Simulation summary

Calculations on the (001) facet of RbFeS₂ (space group C2/c) (film thickness 7.2 Å) with DFT (PBEsol) yield a nearest-neighbor distance averaged over all atoms of 2.404 Å, a film thickness measured between the outermost atomic centers of 6.747 Å and a closest atom–atom distance of 2.061 Å. With DFT (r2SCAN), we obtain for Se substituting for Si (site 1 of 7) in 21R-SiC (space group R3m) (3.57% Se) a lattice parameter a of 3.093 Å, a c-axis lattice parameter of 53.02 Å, an avg. dopant–NN distance (4 neighbors) of 2.049 Å and a relative variation of the volume per atom of 1.205 %.